{"formula": "AgCu8", "sg": "C2/m", "xc": "hybrid DFT (HSE06)", "volume [Å³/atom]": 12.7}
{"formula": "BaRuTeO6", "sg": "P312, #149", "xc": "DFT (r2SCAN)", "volume [Å³/atom]": 15.4}
{"formula": "ordered Mg0.25Hg0.75S0.5Te0.5", "sg": "Cm, #8", "xc": "PET-OMat-S (machine-learned potential)", "volume [Å³/atom]": 31.1}
{"formula": "NbAl", "sg": "P4/nmm, #129", "xc": "DFT (PBEsol)", "volume [Å³/atom]": 17.0}